We ran r²SCAN on HSE06 geometries on vanadium (V, which isn't a vacancy) on Al's site in α-Al2O3 (R-3c) (charge -1, spin 3/2, about C3 symmetry, nucleus: Al with 6 O at 1.88 to 1.96 Å, 2.63 Å from the atom with the most spin) (remark: the isotropic part lacks core polarization) and found that its ²⁷Al isotropic hyperfine coupling constant is -1.89 MHz and its ²⁷Al anisotropic hyperfine constant b (A∥ = a + 2b) is 0.99 MHz. We ran DFT-HSE06 on hafnium incorporated on the aluminum sublattice next to carbon incorporated on the nitrogen sublattice (Hf_{Al}–C_{N}) in AlN (charge -1, spin 1/2, about Cs symmetry, nucleus: Al with 4 N at 1.85 to 1.90 Å, 3.2 Å from the atom with the most spin, mean of 2 alike) (remark: the isotropic part lacks core polarization) and found that its ²⁷Al isotropic hyperfine coupling constant is 22.1 MHz and its ²⁷Al anisotropic hyperfine constant b (A∥ = a + 2b) is 1.12 MHz.